r²SCAN gives CaY3H11 (R3m) a volume per atom of 10 Å³ per atom.

r²SCAN+rVV10 gives the (001) face of triclinic Be1 F6 Ni1 (P-1, #2) an ionization energy (IE) calculated with a semilocal XC functional of 10.38 eV and a semi-local DFT electron affinity (EA) of 9.13 eV.